Calculated properties

clean Ru(0001) vs. a-Si$_3$N$_4$ bearing 4.3 NH$_2$/nm² and 4.3 NH/nm², initial uptake of bis(ethylcyclopentadienyl)ruthenium after the inhibitor 2,2,6,6-tetramethyl-3,5-heptanedione (enol) (100 Pa; a full layer wherever it stays), gas-phase precursor at a pressure of 10 Pa by transition-state theory on rev-vdW-DF2//r2SCAN+rVV10 (no better than guessing on published processes) (remark: this method missed its lab check on sticking probabilities; first steps on ideal surfaces, not a film's selectivity; one patch of a glass that a learned potential made; the slab has a lower form; this approach missed its lab check on selectivity; uptake on Ru(0001) is rough; uptake on Si3N4 is rough) → log10 of the ratio of the uptake rate on Ru(0001) to that on Si$_3$N$_4$ at 150 °C 6.2, log10 of the ratio of the uptake rate on Ru(0001) to that on Si$_3$N$_4$ at 250 °C 4.7, log10 of the ratio of the uptake rate on Ru(0001) to that on Si$_3$N$_4$ at 350 °C 3.9